When Pb3Zr2TiO9 (Amm2) is calculated with GGA-PBE, the volume per atom is 14 Å^3/atom.
We ran GGA-PBEsol on HfMn6Sn6 (P6/mmm) (FM ordering) and found that its volume per atom is 17 Å^3/atom.
We ran AM05 on La2BiAlO6 (P-6m2) (remark: doubtful) and found that its average electron effective mass is 2.03 m₀.
We ran LDA on ReMoO6 (P4/mmm) and found that its near-Fermi-level density of states (DOS, window half-width ≈ 0.2 eV) is 0.152 states/eV per atom, its G_VRH is 129.9 GPa, its E_VRH is 333.1 GPa, its elastic constant C11 is 421.5 GPa, its elastic constant C12 is 287.5 GPa and its elastic constant C13 is 52.56 GPa.
We ran HSE on MgO (F-43m) (fixed ZnO cell) and found that its computed VBM–CBM gap is 5.5 eV. Measurements on unstrained MgO (Fm-3m) find a band gap of 7.77 eV.
We ran PBE+D3(BJ) on LiAlS2 (R3m) and found that its lowest Γ-point phonon frequency excluding acoustic modes (imaginary reported as negative) is 83.60 1/cm.
We ran LDA on TaNiAl2 (I4/mmm) (P = 6 GPa) and found that its near-Fermi-level density of states (DOS, window half-width ≈ 0.2 eV) is 0.770 states/eV per atom and its mean Fermi velocity ⟨vF⟩ is 2.792 10⁵ m/s.
When Hg2STe (P-4m2) (+1.5% uniaxial strain along [001]) is calculated with GGA-PBEsol, the ⟨ε⊥⟩ is -0.619 %.
We ran r²SCAN on BaPbZr2O6 (P4/mmm) (remark: doubtful) and found that its mh* (harmonic average over directions) is 1.552 m₀.
When ordered Hf0.5Ti0.5Te2 (P-4m2) is calculated with MACE-MPA-0 (machine-learned potential), the volume per atom is 29 Å^3/atom.
When La2PbSnO6 (I4/m) is calculated with GGA-PBE, the density ρ is 7.288 g/cm^3, the mean NN distance is 2.177 Å, the unit-cell parameter a is 6.111 Å, the c is 8.538 Å and the average distance from the Sn site to its 6 nearest neighbors is 2.078 Å.
We ran PET-OMAD-S (machine-learned potential) on WGeSi2O8 (P3m1) and found that its lowest Γ-point phonon frequency excluding acoustic modes (imaginary reported as negative) is -149.3 1/cm.
When an isolated sheet of WVSSe3 (fixed WMoSSe3 cell) is calculated with r²SCAN (remark: doubtful), the work function Φ is 5.4 eV.
We ran r²SCAN on MgZnTe2 (R3m) and found that its computed minimum direct band gap is 1.990 eV.
We ran HSE06@PBE on a sheet of ZrHf3S8 and found that its computed minimum direct band gap is 2.231 eV.
When AuInSi (I4mm) is calculated with PET-OMat-S (machine-learned potential), the E_f is 0.2 eV per atom.